Computed values

crystal; space group; system; method; remark; formation energy [eV]; experiment
perovskite-type ScRh3B; -; neutral Sc-on-Rh antisite (Sc_Rh), 40-atom supercell, referenced to the pure elements; DFT (LDA); doubtful: it includes the strain energy of another functional's geometry; -0.17; -
Sn3Ge3Si4; Cm; neutral Sn vacancy (next to 4 Si), 30-atom cell, from the pure elements; DFT-PBEsol; doubtful; 1.18; -
ScTaC2; R-3m; neutral N interstitial (N_i), 28-atom supercell, referenced to the pure elements; MACE-MPA-0 (machine-learned potential); -; 1.81; -
TaNbW2; P2/m; neutral Nb vacancy (V_Nb), 32-atom supercell, referenced to the pure elements; DFT-PBEsol; -; 3.89; -
GeBi2Te4; R-3m; neutral Te vacancy (V_Te) (3-fold site), 28-atom supercell, referenced to the pure elements; PET-MAD-S 1.6 (machine-learned potential); doubtful: it includes the strain energy of another functional's geometry; 1.57; -
RhCuAl4; I422; neutral Al-on-Cu antisite (Al_Cu), 24-atom supercell, referenced to the pure elements; DFT-r2SCAN; doubtful: it includes the strain energy of another functional's geometry; 0.43; -
Pt; -; neutral single vacancy (V_Pt), 27-atom supercell, referenced to the pure elements; RPBE; doubtful: it includes the strain energy of another functional's geometry; 0.52; Pt (Fm-3m): vacancy formation energy = 1.3 eV (approximate value)
NbMoN2; Pmm2; neutral N vacancy (V_N) (next to 2 Mo and 4 Nb), 32-atom supercell, referenced to the pure elements; DFT-PBE; -; 2.39; -
MgZn2O3; P31m; neutral Mg-on-Zn antisite (site 2 of 2), 36-atom cell, from the pure elements; DFT-PBE; doubtful: it includes the strain energy of another functional's geometry; -2.24; -
Ge3Si3N8; P-6; neutral H interstitial (H_i), 28-atom supercell, referenced to the pure elements; WC; doubtful: it includes the strain energy of another functional's geometry; 2.55; -
Cu2InGaO4; P-3m1; neutral In vacancy, 32-atom cell, from the pure elements; MACE-MPA-0 (machine-learned potential); -; 4.75; -
SbTe2I; Pmma; neutral Sb vacancy (V_Sb), 32-atom supercell, referenced to the pure elements; r2SCAN+D3(BJ); doubtful: it includes the strain energy of another functional's geometry; 0.93; -
W4Se7Te; P3m1; neutral Te-on-W antisite (Te_W) (site 3 of 4), 36-atom supercell, referenced to the pure elements; DFT (LDA); doubtful: it includes the strain energy of another functional's geometry; 4.13; -
TaSi3C4; P3m1; neutral Ta-on-Si antisite (Ta_Si) (site 1 of 3), 32-atom supercell, referenced to the pure elements; DFT (LDA); doubtful: it includes the strain energy of another functional's geometry; 1.84; -
hexagonal FeGe; P6/mmm; neutral Ge vacancy (site 1 of 2), 36-atom cell, Ge-rich; DFT-PBE; -; 2.15; -
NaAlI4; Pnma; neutral Na vacancy, 24-atom cell, from the pure elements; BLYP+D3(BJ); doubtful: it includes the strain energy of another functional's geometry; 3.68; -
MnZnAl4Te8; P1; neutral Al self-interstitial (Al_i), 28-atom supercell, referenced to the pure elements; DFT-r2SCAN; doubtful: it includes the strain energy of another functional's geometry; 2.47; -
WMo3S5Se3; Cm; neutral Se vacancy (V_Se) (site 2 of 3), 24-atom supercell, referenced to the pure elements; rev-vdW-DF2; doubtful: it includes the strain energy of another functional's geometry; 2.58; -
ZnSiAs2; I212121; neutral Zn vacancy (V_Zn), -1% biaxial epitaxial strain on (100) (ordered-phase indexing), 32-atom simulation cell, elemental phases as reference; DFT-PBEsol; -; 2.04; -
TaSiC2; P3m1; neutral Si vacancy (V_Si) (site 1 of 2), +1.5% biaxial epitaxial strain on (0001) (ordered-phase indexing), 32-atom simulation cell, elemental phases as reference; DFT-PBE; -; 5.50; -
GaAlAsSb; P3m1; neutral Al vacancy (V_Al), -2% biaxial epitaxial strain on (0001) (ordered-phase indexing), 36-atom simulation cell, elemental phases as reference; MACE-MPA-0 (machine-learned potential); -; 1.74; -
GeSi4C; P3m1; neutral Si-on-C antisite, 24-atom cell, from the pure elements; rVV10; doubtful: it includes the strain energy of another functional's geometry; -1.01; -
LiAg; P3m1; neutral Ag vacancy (site 2 of 2), 36-atom cell, Ag-rich; r2SCAN+D4; -; 0.99; -
Cu2O; Pn-3m; neutral Cu vacancy, 24-atom cell, O-rich; DFT (LDA); doubtful: it includes the strain energy of another functional's geometry; 0.09; -
InGa5As5Sb; P3m1; neutral Sb-on-Ga antisite (Sb_Ga) (site 5 of 5), 36-atom supercell, referenced to the pure elements; PET-OMat-S+D3(BJ) (machine-learned potential); -; 1.87; -
InGa5As6; P1; neutral As vacancy (V_As) (site 4 of 6), 24-atom supercell, referenced to the pure elements; DFT-r2SCAN; -; 3.53; -
Au3Ag3In2; P2; neutral Ag-on-Au antisite (Ag_Au) (next to 6 Ag and 6 Au), 32-atom supercell, referenced to the pure elements; DFT-PBEsol; -; -0.03; -
HfZrCN; R3m; neutral Hf vacancy (V_Hf), 28-atom supercell, referenced to the pure elements; MACE-MPA-0 (machine-learned potential); -; 5.43; -
GeSi5N8; R-3m; neutral Ge-on-Si antisite (Ge_Si) (6-fold site), 28-atom supercell, referenced to the pure elements; DFT-PBE; -; 2.84; -
Na3HfF8; Cmcm; neutral H interstitial (H_i), 24-atom supercell, referenced to the pure elements; SevenNet-l3i5 (machine-learned potential); -; -3.57; -
ReRuB4; P-6m2; neutral Ru vacancy (V_Ru), 24-atom supercell, referenced to the pure elements; DFT-PBEsol; -; 4.25; -
SnGeO2; P4/nmm; neutral O vacancy (next to 4 Ge), 32-atom cell, from the pure elements; rev-vdW-DF2; -; 4.19; -